Ag2CuTaTe4 [P-42m] was studied in r2SCAN+rVV10, where its D_calc equals 6.78 g/cm3, its energy relative to the most stable decomposition products equals -6 meV atom⁻¹ and its energy of cohesion equals 3.85 eV per atom. rhombohedral SnHgF6 [No. 148] was studied in r2SCAN with independent particles and HSE06's gap, where absorption reaches 1 per μm (remark: 1.01 eV above the gap), where its threshold energy hν for an absorption coefficient of 1 per micron equals 5.52 eV. monoclinic CuPt2Li [No. 10] was studied in r2SCAN, where its magnetization M equals 0.00 μB/atom. Ca3MgN [P63/mmc] was studied in PBEsol, where its line resistivity at 8 nm linewidth and 300 K (square cross-section) equals 42.4 μΩ-cm.